First-principles data

Crystal  Symmetry  Theory  Shortest Pd–Ga distance [Å]  Shortest Pd–In distance [Å]  Shortest Ba–Pd distance [Å]
tetragonal intermetallic BaPd2InGa  P4/nmm  DFT (r2SCAN)  2.57  2.80  3.41